Simulation summary

[HSE06] Ge7Si5 [P31m, No. 157]: formation enthalpy = 0.03 eV per atom
[r²SCAN+rVV10] Zr10Sn3Te3 [P-62m, No. 189], NM calculation: volume = 22.5 Å3/atom